DFT results

MgZn7Se8 in F-43m, Bi_Se defect, ordered-alloy host, Wyckoff position 16e, coordinated by 4 Zn atoms (mean bond length 2.47 Å) / r²SCAN / closest bismuth–zinc distance, charge state +1 2.63 Å / off-center distance of the Bi dopant, charge state +1 0.05 Å / closest bismuth–zinc distance, charge state 0 2.61 Å / off-center distance of the Bi dopant, charge state 0 0.06 Å / closest bismuth–zinc distance, charge state -1 2.56 Å / off-center distance of the Bi dopant, charge state -1 0.01 Å
am-Ga2O3, O atom (bonded to 3 Ga; 3.40 Å from the defect) at an O vacancy holding one H (charge -1; as H on metal; the missing O was bonded to 3 Ga; nearest metals Ga at 1.9 Å, Ga at 1.9 Å, Ga at 2.0 Å, Ga at 2.6 Å and Ga at 3.2 Å) / r²SCAN (remark: such values missed their lab check; a learned potential made the glass; metals trap two of the electrons) / ¹⁷O C_Q 4.98 MHz / asymmetry parameter η of the electric field gradient tensor 0.08
complex of added hydrogen and a trivalent carbon center (back-bonded to three Si) near the interface in structural model 3 of SiO2-covered polar-face 4H-SiC, 4H-SiC(000-1) C-face/SiO2, interface no. 2, 0.9 Å on the semiconductor side / HSE06 (remark: one site in one model; a lower structure may be missing; this method missed its lab check) / energy to release H into an interstitial site 5.0 Å into 4H-SiC, Fermi level at the 4H-SiC valence-band maximum 2.66 eV / binding energy (positive if bound) relative to interstitial H 5.0 Å into the 4H-SiC, Fermi level at mid-gap of 4H-SiC 4.23 eV / energy gained by moving H from an interstitial site 5.0 Å into 4H-SiC to the bound site, EF at the conduction-band edge of 4H-SiC 1.92 eV
amorphous Ga-Zn oxide (Ga:Zn = 1:2), O atom (bonded to 4 Zn; 3.10 Å from the defect) at an O vacancy holding one H (charge -1; as H on metal; the missing O was bonded to 4 Zn; nearest metals Zn at 1.7 Å, Zn at 2.0 Å, Zn at 2.3 Å, Zn at 2.7 Å and Zn at 3.3 Å) / HSE06 on r²SCAN geometries (remark: such values missed their lab check; a learned potential made the glass; it may ionize in a larger cell; metals trap two of the electrons, and in HSE06 such forms are almost never as stable as charge +1; includes a lasting rearrangement of the glass) / ¹⁷O C_Q -2.37 MHz
cubic diamond (C), v_C-Mg_C associate, charge -3, spin 1/2, about Ci symmetry, nucleus: C with 3 C at 1.49 to 1.51 Å and 1 Mg at 2.07 Å, with the most spin, mean of 2 alike / HSE06 / smallest-magnitude principal value of the ¹³C hyperfine tensor 61.0 MHz / A(¹³C) principal value (second largest in magnitude) 61.6 MHz / largest-magnitude principal value of the ¹³C hyperfine tensor 134 MHz / core-polarization contribution to the ¹³C isotropic hyperfine coupling constant -27.3 MHz
O vacancy near the interface of SiO2 on a Si0.5Ge0.5(001) layer strained to the Si lattice, 0.9 Å into the Si0.5Ge0.5 from interface 1, total charge 0, reaction: Si-Si + H2O → Si-OH + H-Si / RPBE + transition-state theory with a kT/h prefactor (remark: one path at one site in one model; the bonds that change differ from those named; not checked against measurements) / log10(k_rev/s⁻¹) with zero-point energy correction at 125 °C -4.2 / log10(k_rev/s⁻¹) with zero-point energy correction at 400 °C 3.0
Sn atom dissolved interstitially in amorphous Pd80Si20, relaxation started from the biggest holes in the network, averaged over sites / RPBE on r²SCAN geometries (remark: the same calculation in r2SCAN missed its lab check; a learned potential made the glass; single hops understate the barrier to diffusion) / single-hop diffusion barrier, easiest hop 0.93 eV
Al(C2H5)3Br* + ZrBr3* → Al(C2H5)2Br* + Zr(C2H5)Br3* over Al-terminated ZrAl3(110) in the D0_23 structure / optB88-vdW//rev-vdW-DF2 (remark: the same calculation in rev-vdW-DF2 missed its lab check) / activation energy relative to the separately adsorbed reactants 0.33 eV